Simulation summary

Task: estimate the ωB97M-V//ωB97X-D3(BJ) result for the dissociation of an isolated IrO₂Br₂ molecule into IrO₂Br and Br⁻ upon capture of a free electron (remark: not checked against measurements).
Answer: thermochemical reaction threshold ΔE(0 K) -2.43 eV

Task: estimate the CCSD(T)//ωB97X-D3(BJ) result for the gas-phase dissociative ionization e⁻ + CrO2Me2 → Cr(O)Me2⁺ + O + 2 e⁻ (remark: not checked against measurements; some of this molecule's thresholds have a large triples correction; spin-contaminated).
Answer: thermochemical reaction threshold ΔE(0 K) 13.92 eV